MgZn$_2$O$_3$ (space group P3m1, trigonal) (-2% axial strain in the [1$\bar{1}$00] direction) was studied in PET-OMAD-S+D3(BJ) (machine-learned potential), where its strain-induced change in total energy equals 1.599 meV atom⁻¹ and its axial stress under uniaxial loading (tensile positive) equals -2.153 GPa.

Within PET-OMat-S+D3(BJ) (machine-learned potential), WV$_2$MoO$_{10}$ (space group P$\bar{4}$, tetragonal) (-1% axial strain in the [100] direction) is found to have a strain-induced change in total energy of 0.434 meV atom⁻¹ and an axial stress under uniaxial loading (tensile positive) of -1.087 GPa.

ordered Ge$_{0.75}$Si$_{0.25}$ (space group P6$_3$mc, hexagonal) ([0001]–[1$\bar{1}$00] shear strain: +1.5%) was studied in Tersoff (force field), where its strain-induced change in total energy equals 0.807 meV atom⁻¹ and its σ$_{shear}$ equals 0.786 GPa.

Within WC, TiO$_2$ (space group P3$_1$21, trigonal) (-0.5% axial strain in the [0001] direction) is found to have a strain-induced change in total energy of -0.155 meV atom⁻¹ and an axial stress under uniaxial loading (tensile positive) of -0.131 GPa.

Within PBEsol, cubic CaF$_2$ ((001)-plane biaxial strain: -1%) is found to have a strain-induced change in total energy of 2.029 meV atom⁻¹ and a mean in-plane stress σ$_∥$ (positive = tensile) of -1.917 GPa.

Within rigid-ion Morse (force field), BaSrZrTiO6 (space group Pmmm) (-0.8% uniaxial strain along [010]) is found to have a strain-induced change in total energy of 0.699 meV atom⁻¹ and an axial stress under uniaxial loading (tensile positive) of -2.086 GPa.

Pb$_3$HfNb$_2$O$_9$ (space group Cmmm, orthorhombic) ((001)-plane biaxial strain: -2.4%) was studied in PBE (remark: doubtful), where its strain-induced change in total energy equals 18.16 meV atom⁻¹.

Within GFN1-xTB (tight binding), ordered PbTe$_{0.75}$Se$_{0.25}$ (space group Pm$\bar{3}$m, cubic) (-2% axial strain in the [110] direction) is found to have a strain-induced change in total energy of 1.892 meV atom⁻¹ and an axial stress under uniaxial loading (tensile positive) of -1.018 GPa.